TASK gives near-interfacial V_O in an amorphous HfO2/Al2O3 bilayer, both layers amorphous (interface 2, depth 1.0 Å into a-Al2O3, CN(Al) = 2, CN(Hf) = 1) (remark: one site in one model; not converged with the cell's size; a lower structure may be missing; the same calculation in HSE06 missed its lab check) a +2/0 CTL referenced to the VBM of amorphous HfO2 of 3.36 eV.
HISS gives a regular Hf atom (as a self-trapping site) near the interface of amorphous HfO2 on amorphous SiO2 (at a depth of 1.7 Å in amorphous HfO2 from interface 1, 6-fold coordinated by O) (remark: one site in one model; the glass itself may hold the carrier; the same calculation in HSE06 missed its lab check) a 0/-1 CTL referenced to the VBM of amorphous HfO2 of 5.77 eV and a -1/-2 CTL referenced to the VBM of amorphous HfO2 of 6.31 eV.